Compound; Case; Functional; Remark; Doping energy with monoclinic TaON as Ta reservoir and monoclinic ZrO2 as product phase [eV per Ta]
free-standing (001) slab of polar orthorhombic (Pca21) ZrO2 with 6 cation layers; polarization along c, 1×2 cell, OH⁻-capped positive face and H⁺-capped negative face with 2 of each per cell, 1 Ta replacing Zr and 1 N replacing O per 53 Å² cell, dopants in the outermost cation layer of the OH⁻-capped face; r2SCAN on r2SCAN+rVV10 geometries; "not checked against measurements; includes a lasting rearrangement of the host"; -0.704